Calculated properties

1. PtLi7 intermetallic in Fm-3m, No. 225, +1% isotropic strain within the (001) plane: MS-B86bl (remark: doubtful: the k-mesh, or the interpolation on it, may be too coarse) electronic DOS in a window of about ±0.2 eV centered on the Fermi energy 0.349 states/eV per atom
2. AuCu2In2 intermetallic in I4mm, No. 107: HSE06 hybrid DFT electronic DOS in a window of about ±0.2 eV centered on the Fermi energy 0.284 states/eV per atom
3. Ti2Co intermetallic in I4/mcm, No. 140: HSE06 hybrid DFT electronic DOS in a window of about ±0.2 eV centered on the Fermi energy 0.728 states/eV per atom
4. Ti2VMo2 in R-3m: HSE12s electronic DOS in a window of about ±0.2 eV centered on the Fermi energy 0.958 states/eV per atom